First-principles data

Calculations on SiC<sub>2</sub>N<sub>4</sub> [Pn-3m] with revPBE0 (remark: doubtful: the step to a band edge, which was taken from another method's bands, may not hold here) yield a theoretical widest band gap in the vicinity of the Fermi level of 6.333 eV and a theoretical HOMO-LUMO gap of 6.333 eV.
With GGA-PBEsol, we obtain for a neutral I vacancy in Eu2PI [R-3m] (28-atom cell) a spin polarisation in the vicinity of the Fermi level of 97.27 %, a total spin moment per cell of 98.81 μ_B and a highest spin moment of any atom of 6.798 μ_B.
Calculations on the (110) surface of Mg3RhCu2 [P4/mmm] (6.6 Å film) with v2-sregTM yield a theoretical band gap E<sub>g</sub> of 0.0 eV.
Calculations on the point defect Sb<sub>P</sub> (4-fold site) in BaYMn<sub>4</sub>P<sub>4</sub> [P4/mmm] (1/16 substitution) with r²SCAN yield an a-axis lattice constant of 3.777 Å, a c-axis lattice parameter of 11.93 Å, an avg. dopant–NN distance (4 neighbors) of 2.562 Å and a lattice volume change on a per-atom basis of 2.092 %.
Calculations on IrCo4Al5 [Cmmm] with GGA-PBEsol yield an electronic density of states near the Fermi level (within about 0.2 eV) of 0.452 states/eV per atom, a G<sub>H</sub> of 120.6 GPa, an E<sub>VRH</sub> of 302.1 GPa, a polycrystalline Poisson's ratio ν (Hill average) of 0.253, a longitudinal wave velocity of the polycrystalline aggregate of 6.768 km/s and a v<sub>t</sub> (polycrystal) of 3.894 km/s.
Calculations on 1T-zirconium(IV) telluride with OFR2 yield an electronic density of states near the Fermi level (within about 0.4 eV) of 0.297 states/eV per atom.
Calculations on Al<sub>2</sub>SnSe [I-42d] with BLYP (remark: doubtful: it includes the strain energy of another functional's geometry) yield an E<sub>form</sub> of -0.4 eV atom⁻¹.
Calculations on a (001)-oriented slab of Ni<sub>5</sub>SnAs<sub>2</sub> (~11 Å thick, indexed on the ordered crystal's axes, outermost As replaced by Sb) with GGA-PBEsol yield an average distance from each atom to its closest neighbor of 2.400 Å, a thickness excluding van der Waals radii of 10.72 Å and a distance from a substituted site to the nearest host atom in the film of 2.577 Å.
With MS0, we obtain for a neutral C interstitial in Mo2CrIr5 [Amm2] (32-atom cell, from the pure elements) (remark: doubtful: it includes the strain energy of another functional's geometry) a formation energy of 1.9 eV.
Calculations on the point defect Si<sub>Al</sub> (site 1 of 3) in AgAl<sub>5</sub> [P-3m1] (1/20 substitution) with HSE yield an energy of substitution of 0.6 eV.
With HSE, we obtain for the (101) surface of LaY4Al5 [P4/mmm] (10.6 Å film) a theoretical band gap E<sub>g</sub> of 0.0 eV.
With r²SCAN+SOC, we obtain for Ta substituting for Zr in ZrIr2In [P4/mmm] (1 in 8) (remark: doubtful: it includes the strain energy of another functional's geometry) an energy of substitution of 1.4 eV.